Calculations on TaWGe (space group P-62m) with PET-OMat-S (machine-learned potential) (remark: without LO-TO splitting) yield a maximum zone-center phonon frequency (no LO-TO splitting) of 298 cm-1.
Calculations on CsPbH (space group #11) with r²SCAN (remark: without LO-TO splitting) yield a maximum zone-center phonon frequency (no LO-TO splitting) of 1373 cm-1.